Computed values

When AlCaF₆(0 0 1) surface (Fm3̄m) (4.0 Å film) is calculated with GGA-PBEsol, the surface energy is 0.4 J/m2. When Al₂Ru(1 0 1) surface (I4/mmm) (8.8 Å film) is calculated with GGA-PBEsol, the work function is 4.3 eV. We ran r²SCAN+SOC on BaGeIr(1 0 0) surface (P4/nmm) (8.4 Å film) and found that its work function is 2.6 eV. When a neutral Sn vacancy (next to 4 S and 2 Se) in a sheet of SnSSe (24-atom cell) is calculated with rSCAN, the ionization energy is 6.0 eV. We ran r2SCAN meta-GGA on Au₂CuSn₃(112̄0) surface (P6₃22) (11.1 Å film) and found that its mean distance to the nearest neighbour is 2.699 Å, its distance between the film's outermost nuclei is 9.526 Å and its shortest distance between two atoms is 2.655 Å. We ran N12 on Ca incorporated on the Ta sublattice (Ca(Ta)) (site 1 of 2) in 4Hb-S₂Ta (1 in 12) (remark: doubtful: it includes the strain energy of another functional's geometry) and found that its substitution energy is 1.2 eV. Experimentally, undoped MgSe (zinc blende, F-43m) has a band gap of 4.05 eV (300 K). When Pt incorporated on the Mg sublattice (Pt(Mg)) in rock salt MgSe (Fm3̄m) (1 in 16) is calculated with LAK, the theoretical widest gap near the Fermi level is 1.085 eV and the theoretical gap between filled and empty levels is 1.085 eV. We ran r²SCAN+SOC on Al substituting for Ga in In5Ga3As8 (R3) (1 in 6) (remark: doubtful: it includes the strain energy of another functional's geometry) and found that its substitution energy is -0.3 eV. We ran MACE-MPA-0 (machine-learned potential) on Bi₂MnSc₃Zr₃ (P6̄2m) and found that its elastic constant C44 is 44.28 GPa, its highest zone-centre vibration of the computed cell is 201.5 cm⁻¹, its Poisson's ratio (Hill average) is 0.256, its longitudinal speed of sound in a polycrystal is 3.999 km/s, its transverse speed of sound in a polycrystal is 2.291 km/s and its elastic Debye temperature is 266.1 K. We ran SevenNet-l3i5 (machine-learned potential) on Mo substituting for W in WCrMn4 (F-43m) (1 in 4) and found that its substitution energy is -0.1 eV. When AuCa₂Ga(0 1 0) surface (Amm2) (6.1 Å film) is calculated with GGA-PBEsol, the theoretical band gap is 0.0 eV. When Ag incorporated on the Ti sublattice (Ag(Ti)) in orthorhombic perovskite BaO₃Ti (1 in 8) is calculated with GGA-PBEsol, the substitution energy is 10.7 eV. When AlZn₃(1 1 0) surface (P4/mmm) (7.8 Å film) is calculated with HSE06 hybrid DFT (remark: doubtful: it includes the strain energy of another functional's geometry), the surface energy is 0.9 J/m2. We ran optPBE-vdW on Ir₄NiRh₅ (P4/mmm) and found that its net moment is 0.0 μB/atom. We ran HSE06 hybrid DFT on CdO₄Rb₂Zn₂ (C2/m) and found that its theoretical smallest direct gap is 2.533 eV. We ran r2SCAN meta-GGA on C incorporated on the S sublattice (C(S)) (3-fold site) in chalcostibite CuS₂Sb (Pnma) (1 in 16) and found that its substitution energy is 4.3 eV.